DFT results

formula & symmetry & theory & result \\
\hline
Ce3LaRb4S8 & R-3m, no. 166 & r²SCAN+rVV10 & field gradient Vzz (La) 6.53 ×10²¹ V/m²; field gradient's asymmetry (La) 0.00; quadrupole coupling size (La) 32.5 MHz; highest NQR line (La) 6.97 MHz \\
C14H16MgN2O12 & P-1, no. 2 & r²SCAN+rVV10 & field gradient Vzz (N) -2.80 ×10²¹ V/m²; field gradient's asymmetry (N) 0.06; quadrupole coupling size (N) 1.38 MHz; highest NQR line (N) 1.06 MHz; field gradient Vzz (Mg) 0.84 ×10²¹ V/m²; field gradient's asymmetry (Mg) 0.39 \\